Computed values

| Formula | Space group | Functional | DOS near EF (about ±0.2 eV) [states/eV per atom] | Spin polarization around the Fermi energy [%] | Highest spin moment of any atom [μB] |
|---|---|---|---|---|---|
| tetragonal AsMnV | P4/nmm | PBE | 1.078 | -3.36 | 2.548 |